{"compound": "otherwise adsorbate-free Si(001)(2×1) whose topmost atomic layer is Ge", "system": "reaction SbH* → Sb* + H* (decomposition of an adsorbed fragment; the group's H moves to a surface Ge atom that is bonded to its site) bridging neighbouring atoms of two dimers in one row (Ge and Ge), lateral cell size 2.36 nm²", "method": "r²SCAN+rVV10", "remark": "a state with two lone dangling bonds may have a lower, spin-polarized form", "product bond length r(H–Ge) for the newly formed bond [Å]": 1.54}